Computed values

| crystal | symmetry | method | elastic constant C<sub>11</sub> [GPa] | elastic constant C<sub>12</sub> [GPa] | elastic constant C<sub>13</sub> [GPa] | elastic constant C<sub>22</sub> [GPa] | elastic constant C<sub>23</sub> [GPa] | elastic constant C<sub>33</sub> [GPa] |
|---|---|---|---|---|---|---|---|---|
| NiCuAu<sub>2</sub> | #65 | r2SCAN | 198 | 159 | 147 | 180 | 158 | 202 |